Simulation summary

| Formula | Space group | System | Method | Result |
|---|---|---|---|---|
| trigonal W$_{3}$Ta$_{3}$BaN$_{9}$ | P31m, trigonal | He$_{\mathrm{i}}$ | r2SCAN | single-atom helium binding energy in the host -0.11 eV; relaxation volume Ω$_{rel}$ of an interstitial helium atom 0.9 Å^3; net spin moment change of the simulation cell after inserting one helium atom -0.04 μ_B |
| rhombohedral V$_{4}$AlS$_{8}$ | - | - | HSE06 | calculated direct gap E$_{g}$^dir 1.15 eV |
| cassiterite (tin dioxide) | - | (110)-oriented surface | r2SCAN+rVV10 | surface energy σ 1.57 J m-2 |
| tetragonal B$_{4}$As$_{3}$P | I$\bar{4}$2m, tetragonal | - | HSE06 | average volume per atom 13.0 Å³ per atom |
| monoclinic Mn$_{5}$V$_{3}$Si$_{16}$ | C2/m, monoclinic | (33$\bar{2}$)-oriented surface | r2SCAN | surface energy σ 1.86 J m-2 |
| BaSc35As25S10 | Pmm2 | - | r2SCAN | formation energy per atom -1.73 eV atom⁻¹ |
| trigonal Ca$_{2}$SeS | P3m1, trigonal | - | the study of doping limits (r2SCAN+rVV10, against HSE06's band edges) | E$_{F}$ − E$_{V}$ at the p-type doping limit -0.71 eV; CBM energy minus n-type Fermi-level pinning energy -1.26 eV; max(n-type doping limit below CBM, p-type doping limit above VBM) -0.71 eV |
| monoclinic BeK$_{2}$SiS$_{4}$ | P2/c, monoclinic | compare: mixture | RPBE against the same mixture relaxed again | energy above the competing-phase mixture (RPBE) -5 meV per atom |